First-principles data

With PBE0-D3(BJ) on r2SCAN+rVV10 geometries, we obtain for the reaction Sn-O + H2 → Sn-H + H-O of one molecule with one Sn-O bond in vitreous ZnSnO3 (single site chosen for a low-energy product: bond length 1.96 Å, Sn under attack bound to 5 O, departing O bound to 1 Sn and 2 Zn with angles of 110° and 112° to that bond) (remark: not checked against measurements; a learned potential made the glass; the search is unsure in glasses with a metal) an insertion energy of the intact molecule from the gas phase to a site beside the bond in the empty glass of 0.57 eV.

Calculations on the reaction Si-O + H2S → Si-SH + H-O of one molecule with one Si-O bond in organosilicate glass (SiCOH) with CH2 as a quarter of its bridges (modelled as Si32C16O48H32) (at one 1.62 Å bond picked as typical, with the attacked Si bonded to 4 O, and the leaving O to 2 Si at an angle of 136° to the bond) with r2SCAN+rVV10 (remark: not checked against measurements; the glass is a bond-switching model) yield an insertion energy of the intact molecule from the gas phase to a site beside the bond in the empty glass of 0.37 eV.